Simulation summary

LDA on r²SCAN geometries run on Al (Fm-3m), slip by 1/6[11-2] on (111), beside an intrinsic fault, as in twinning (remark: not checked against measurements) finished: unstable stacking fault energy γ_usf relative to the perfect crystal, relaxed only along the fault normal = 225 mJ/m², generalized stacking fault energy (GSFE) at the end of the slip path, referenced to the perfect crystal, relaxed only normal to the fault plane = 124 mJ/m²
r²SCAN on HSE06 geometries run on β-Si3N4 (P63/m), S on N's site, charge -2, spin 1/2, on the N site with 3 Si at a mean 1.74 Å, about C1 symmetry, nucleus: Si with 3 N at 1.80 to 1.87 Å, 1 S at 2.22 Å and 1 Si at 2.44 Å, 2.87 Å from the atom with the most spin (remark: this charge is never the stable one; the isotropic part lacks core polarization) finished: ²⁹Si Fermi contact term = -70.8 MHz, ²⁹Si anisotropic hyperfine parameter b (with A∥ = a + 2b) = -11.1 MHz
r²SCAN+rVV10 run on (111)-cut slab of r-phase (R3) HfO₂ with 2 cationic layers and vacuum on both sides, indices referred to a 5.1 × 5.1 × 5.1 Å cell, clean surfaces, faces labeled by the as-cut polarization (remark: not checked against measurements; the film left that phase as it relaxed, and what it became depends on the search) finished: separation of cation layers 1 and 2 (layer 1 at the face with positive polarization charge) = 2.825 Å
harmonic transition-state theory on r²SCAN+rVV10//rev-vdW-DF2 run on SiHN(C(CH₃)(NCH₃))(CH₃)* → Me-amd* + SiH* on Ni-terminated δ-Ni₂Si(100) (b < a < c), Me-amd: N,N'-dimethylacetamidinate (remark: the same calculation in rev-vdW-DF2 missed its lab check on barriers) finished: log10 k_fwd (s⁻¹) at 200 °C = 3.7, log10 k_fwd (s⁻¹) at 300 °C = 5.3, log10 k_fwd (s⁻¹) at 400 °C = 6.5, log10 of the reverse rate coefficient in s⁻¹ per surface site at 300 °C, for unit coverages of the reacting species = 7.9
PBEsol ΔSCF on r²SCAN+rVV10 geometries run on bare, unpassivated amorphous InGaZnO₄, surface Ga atom (bonded to 5 O; 4.1 Å below the adsorbate-free surface's top heavy atom) beside reacted GaMe3 (split into C2H6Ga (on O) and CH3 (on Ga)), 0.86 nm⁻² coverage (remark: its lab check passed, but had no case like this; one small patch, and a learned potential made the glass; its calibration, in a metal, may not carry over; other products may be lower) finished: Ga 2p3/2 binding energy (referenced to the vacuum level of the adsorbate-free surface, calibrated to one measured line) = 1122.95 eV
HSE06+rVV10 on r²SCAN+rVV10 geometries run on single Mo adatom on a free-standing pristine 1H-WSe₂ monolayer (remark: the same calculation in r2SCAN+rVV10 missed its lab check) finished: ETS (through-sheet penetration, free atom = 0) = 0.64 eV
r²SCAN (VASP) run on cubic germanium (No. 227), K in an interstitial site at the coherent twin boundary with (111) twin plane, in the q = +1 charge state finished: potassium Bader net charge at the most energetically favourable site within the fault = 0.6 e, closest potassium–germanium contact at the energetically preferred site inside the fault = 2.808 Å, Bader charge of K far from the fault = 0.6 e, d_min(K–Ge) far from the fault = 2.696 Å
CCSD(T)//ωB97X-D3(BJ) run on gas-phase dissociative ionization e⁻ + InMe2(NCO) → InMe2⁺ + NCO + 2 e⁻ (remark: not checked against measurements) finished: thermodynamic threshold (T = 0 K) = 10.10 eV
LC-ωPBE-D3(BJ)/SMD//B3LYP-D4 with no outer waters run on aqueous conversion of [In(C6H5O)(H2O)5]²⁺ (octahedral, singlet, ligand bound by 1 phenolic O) to [In(C6H5O)(H2O)6]²⁺ (pentagonal bipyramidal, singlet, ligand bound by 1 phenolic O), balanced by liquid water; ligand, in any protonation state: phenolate (remark: not checked against measurements) finished: change in standard Gibbs free energy at 25 °C = 25.8 kJ/mol
optB88-vdW//rev-vdW-DF2 run on MoO₂(C₂H₅)F* fragmentation step giving MoO₂F* + C₂H₅* on an Mo(110) slab (remark: this method puts whole depositions too far uphill) finished: ΔE of reaction with adsorbates at infinite separation = -0.42 eV
RPBE//rev-vdW-DF2 run on reaction Ir(acac)(CO)2* → Ir(CH3C(O)CC(CH3)O)(CO)2* + H* on Ir(111) precovered with 5.0 O per nm², 1.61 nm² cell, acac: acetylacetonate (remark: this method puts whole depositions too far uphill) finished: ΔE of reaction with adsorbates at infinite separation = 0.15 eV
optB88-vdW//rev-vdW-DF2 run on C₂H₅* + O* → CH₃CH* + OH* on W(110) (remark: the same calculation in rev-vdW-DF2 missed its lab check) finished: activation energy Ea (reference: reactants adsorbed separately) = 1.41 eV
r²SCAN+rVV10 run on amorphous Al2O3 with 7.2 OH per nm², bis(tert-butylimido)bis(dimethylamido)molybdenum adsorbed on a full inhibitor layer of acetylacetone (enol) (bound by Hacac + OH* → C5H7O2* + H2O; 3.6 per nm²), less one molecule per cell,, 1.11 nm² cell (remark: not checked against measurements; crowded by its periodic images; one patch of a glass that a learned potential made; the slab has a lower form) finished: molecular ΔE_ads (negative for binding) = -1.08 eV
r²SCAN+rVV10 run on superlattice built from repeated rutile TiO₂/ZrO₂ (001) bilayers, 3 and 3 cation planes in turn, stress-free, space group Amm2 (remark: not checked against measurements) finished: effective coordination number of Zr = 6, maximum Zr displacement from the ideal position = 0.10 Å, maximum O displacement from the ideal position = 0.14 Å
r²SCAN run on non-crystalline In–Ga–Zn oxide with [In]:[Ga]:[Zn] = 1:1:2, O atom (bonded to 2 In and 1 Zn; 3.66 Å from the defect) at interstitial H (charge -1; as a hydroxyl; nearest metals Ga at 2.5 Å, In at 2.7 Å, Ga at 2.8 Å, In at 3.0 Å and Zn at 3.1 Å) (remark: such values missed their lab check; a learned potential made the glass; the structure isn't a minimum in HSE06; metals trap two of the electrons, and in HSE06 such forms are almost never as stable as charge +1; includes a lasting rearrangement of the glass) finished: ¹⁷O quadrupolar coupling constant C_Q = 4.47 MHz, EFG tensor asymmetry = 0.54
scalar-relativistic LDA run on Na + Al system (two neutral atoms in free space), head-on approach along the lowest potential curve found, at the stated c.m. energy (remark: not checked against measurements) finished: minimum approach distance at an energy of 1 eV = 2.021 Å, minimum approach distance at an energy of 3 eV = 1.753 Å, minimum approach distance at an energy of 10 eV = 1.347 Å, minimum approach distance at an energy of 30 eV = 1.040 Å, minimum approach distance at an energy of 100 eV = 0.784 Å, minimum approach distance at an energy of 300 eV = 0.564 Å